MACE-MPA-0 (machine-learned potential) predicts that ScCrO4 in I41/amd (started as Fddd) has a structural energy difference relative to the I41/amd form of 0.000 meV per atom.

optB86b-vdW predicts that SiO₂ (silica) in P6₂22 (remark: doubtful: it includes the strain energy of another functional's geometry) has a structural energy difference relative to the I41/amd form of -54.30 meV per atom.